Calculated properties

Compound	Symmetry	System	Method	Remark	Result
wurtzite AlN	P6₃mc, No. 186	Os_Al defect, charge -1, spin 1, about C3v symmetry, nucleus: N with 3 Al at 1.87 Å and 1 Os at 2.17 Å, 2.17 Å from the atom with the most spin	HSE06 hybrid DFT	-	isotropic ¹⁴N hyperfine coupling a -1.11 MHz; axial ¹⁴N hyperfine coupling b (A∥ = a + 2b) -0.47 MHz; quadrupole coupling eQVzz/h of ¹⁴N 1.94 MHz; field-gradient asymmetry η 0.00; net spin on the atom (in its Voronoi cell) 0.027 electrons; net s spin on the atom (in its PAW sphere) -0.001 electrons
wurtzite GaN	-	Mn_Ga-Al_Ga, charge -1, spin 5/2, about C1 symmetry, nucleus: N with 3 Ga at 1.90 to 1.91 Å and 1 Mn at 2.08 Å, 2.08 Å from the atom with the most spin	r²SCAN on HSE06 geometries	in a test radical the isotropic part was over 25% off the all-electron value	isotropic ¹⁴N hyperfine coupling a 2.30 MHz; axial ¹⁴N hyperfine coupling b (A∥ = a + 2b) 0.35 MHz
h-BN	P63/mmc	C on B's site next to interstitial H, at the measured lattice, charge +1, spin 1/2, about C3v symmetry, nucleus: N with 3 B at 1.47 Å, 1.79 Å from the atom with the most spin	PBEsol on HSE06 geometries	this charge is never the stable one	isotropic ¹⁴N hyperfine coupling a 9.91 MHz; axial ¹⁴N hyperfine coupling b (A∥ = a + 2b) 5.14 MHz; quadrupole coupling eQVzz/h of ¹⁴N 0.95 MHz; net spin on the atom (in its Voronoi cell) 0.095 electrons
Si2N2O	Cmc21	B on Si's site next to O on N's site, charge +1, spin 1/2, about C1 symmetry, nucleus: N with 3 Si at 1.70 to 1.75 Å, 2.72 Å from the atom with the most spin	r²SCAN on HSE06 geometries	in a test radical the isotropic part was over 25% off the all-electron value	isotropic ¹⁴N hyperfine coupling a 6.30 MHz; axial ¹⁴N hyperfine coupling b (A∥ = a + 2b) 3.44 MHz
beta-Si3N4	P63/m	Hf on Si's site next to interstitial O, charge -1, spin 1/2, about C1 symmetry, nucleus: N with 3 Si at 1.73 to 1.75 Å, 4.84 Å from the atom with the most spin	r²SCAN on HSE06 geometries	this charge is never the stable one; in a test radical the isotropic part was over 25% off the all-electron value	isotropic ¹⁴N hyperfine coupling a 3.27 MHz; axial ¹⁴N hyperfine coupling b (A∥ = a + 2b) 1.41 MHz